DFT results

When Rb3KBr4F4 in Amm2, no. 38 is calculated with SevenNet-0 (machine-learned potential), the highest zone-centre vibration of the computed cell is 300.1 cm⁻¹ and the energy of mixing from KBrF and RbBrF in the I4/mmm structure is 2.772 meV/atom. When CaBe2P2 in P-3m1 is calculated with DFT-LDA, the formation energy is -0.80 eV/atom. We ran OFR2 on RhPt in R-3m, no. 166 and found that its density of states within about 0.2 eV of the Fermi level is 1.663 states/eV per atom and its mean Fermi velocity is 4.279 10⁵ m/s. We ran MACE-MPA-0 (machine-learned potential) on TiNiCuSi2 in I-4m2, no. 119 (remark: without LO-TO splitting) and found that its highest zone-center phonon is 497 cm-1.